Computed values

We ran optB86b-vdW on a (100)-oriented surface of sodium azide [C2/m] (t_film = 8.9 Å) (remark: doubtful: it includes the strain energy of another functional's geometry) and found that its γ_surf is 0.3 J/m^2.

When NbTi3Si4 [Pmmm] (with +1% equibiaxial strain parallel to (001) in the ordered crystal's frame) is calculated with PBEsol, the mean density of states in a window of roughly ±0.4 eV centred on EF is 0.606 states/eV per atom.

We ran PET-OMat-S (machine-learned potential) on CoNi6 [C2/m] and found that its polycrystalline shear modulus in the Voigt-Reuss-Hill approximation is 96.68 GPa, its E_Hill is 249.8 GPa, its Voigt-Reuss-Hill Poisson ratio ν_VRH is 0.292, its longitudinal wave velocity of the polycrystalline aggregate is 6.030 km/s, its transverse acoustic velocity vT in polycrystalline form is 3.268 km/s and its θD from elastic constants is 491.6 K.

As measured, TiN (Fm-3m) has a work function of 3.74 eV (approximate value). We ran PBEsol on a (11-20)-oriented surface of titanium nitride [P-6m2] (t_film = 5.7 Å) and found that its electron work function is 4.0 eV.

We ran r2SCAN+SOC on Ga(Si) in Co4SiGe3 [R3] (substituted fraction x = 1/4) (remark: doubtful: it includes the strain energy of another functional's geometry) and found that its ΔE_sub is 0.4 eV.

When GaAl5 [C2/m] is calculated with BLYP, the mean density of states in a window of roughly ±0.2 eV centred on EF is 0.406 states/eV per atom.

When chromium thiophosphate [C2/m] is calculated with LDA (remark: doubtful: it includes the strain energy of another functional's geometry), the ΔEf is -0.5 eV/atom.

When Ga substituting for Si in Co2ZrSi2 [I4/mmm] (1 in 10) is calculated with PBEsol, the mean density of states in a window of roughly ±0.4 eV centred on EF is 0.583 states/eV per atom.

When In4ScAlAs2N4 [P3m1] is calculated with PBE+rVV10L (remark: doubtful: it includes the strain energy of another functional's geometry), the ΔEf is -0.2 eV/atom.

When a (110)-oriented surface of Nb2Mo3 [I4/mmm] (t_film = 4.5 Å) is calculated with PBEsol, the mean density of states in a window of roughly ±0.2 eV centred on EF is 1.217 states/eV per atom.

When Sc2Ti2O7 [C2/m] is calculated with LDA, the ΔEf is -3.6 eV/atom.

We ran PET-OMat-S (machine-learned potential) on V(C)× in Sc2BC2 [I4/mmm] (supercell size: 25 atoms, reference: pure elements) and found that its ΔEf is 1.7 eV.

When Nb(Ti)× in TiNbCN [R3m] (supercell size: 28 atoms, reference: pure elements) is calculated with PET-MAD-S 1.6 (machine-learned potential), the ΔEf is 1.2 eV.

We ran HSE06 on V(O)× (next to 1 Hf and 1 Ti) in Pb2HfTiO6 [Cm] (30-atom simulation cell) (remark: doubtful) and found that its calculated width of the largest electronic gap close to EF is 1.714 eV.

We ran PBE on the (11-20) surface of KO3Br [R3m] (15.1 Å film) and found that its ionization potential is 6.4 eV.

We ran HSE06 on a freestanding sheet of Sn2SSe (remark: doubtful) and found that its ionization potential is 4.7 eV.

We ran PBE on Zn(Mg)× (site 2 of 3) in Mg3ZnF8 [Pmmm] (supercell size: 36 atoms, reference: pure elements) and found that its ΔEf is 3.7 eV.

We ran LDA on a (11-20)-oriented surface of InAlNSb [R3m] (t_film = 3.8 Å) and found that its electron affinity (EA) is 3.9 eV.

We ran PBE+D3(BJ) on a (110)-oriented surface of NaLiSiH6 [F-43m] (t_film = 10.0 Å) (remark: doubtful: it includes the strain energy of another functional's geometry) and found that its γ_surf is 0.5 J/m^2.

When Sb substituting for Zr (site 1 of 4) in ZrSiC2 [R3m] (25% Sb) is calculated with PBEsol, the unit-cell parameter a is 3.279 Å, the cell parameter along the c axis is 67.92 Å, the average bond length at the dopant site (4 nearest neighbors) is 2.156 Å and the relative change in mean atomic volume is 0.214 %.

We ran rev-vdW-DF2 on a freestanding sheet of TiSeTe [P3m1] (thickness of 2 layers) and found that its cleavage energy is 0.4 J/m^2.

We ran PBE on a (010)-oriented surface of monoclinic hafnium oxide (t_film = 5.2 Å) and found that its γ_surf is 2.4 J/m^2.

We ran PBE+D3 on the (010) surface of Te2GeO6 [P21/c] (10.3 Å film) and found that its ionization potential is 6.5 eV.

When V(Zn)× in tetragonal spinel lithium zinc niobate (supercell size: 28 atoms, reference: pure elements) is calculated with PBEsol, the ΔEf is 6.4 eV.

When NaLi3F4 [Pm-3m] is calculated with PET-MAD-S 1.6 (machine-learned potential), the maximum zone-centre vibrational frequency of the computational cell is 481.6 cm-1 and the excess enthalpy over a mechanical mixture of Fm-3m LiF and Fm-3m NaF is 71.55 meV per atom.

We ran r²SCAN on Al(In)× in ScGaAlInO6 [R3] (40-atom simulation cell) and found that its average nearest-neighbor outward relaxation at the defect site is -0.167 Å and its maximum host-atom displacement Δr_max is 0.224 Å.

We ran PBE0@PBE on a (010)-oriented surface of Cd2ZnSeTe2 [Imm2] (t_film = 6.6 Å) and found that its calculated smallest direct gap is 2.580 eV.

In the lab, MnPd2 (Pnma) shows an ordered moment of 4 μB (orthorhombic, powder, for Mn, sample with 32 at% Mn, neutron diffraction). When MnPd2 [Pnma] is calculated with PBEsol, the mean density of states in a window of roughly ±0.4 eV centred on EF is 0.549 states/eV per atom and the maximum atom-resolved spin moment is 3.736 μ_B.

When a (010)-oriented surface of β-gallium(III) selenide [Cc] (t_film = 5.8 Å) is calculated with PBE (remark: doubtful: it includes the strain energy of another functional's geometry), the γ_surf is 0.3 J/m^2.

When PdNiGe [P4/nmm] is calculated with PBEsol, the mean density of states in a window of roughly ±0.4 eV centred on EF is 0.205 states/eV per atom.

When the (001) surface of YNbO4 [P2/c] (7.9 Å film) is calculated with PBE0@PBE, the ionization potential is 8.8 eV.

We ran revPBE+D3(BJ) on the (100) surface of monoclinic InGaO3 [C2/m] (6.5 Å film) and found that its ionization potential is 6.7 eV.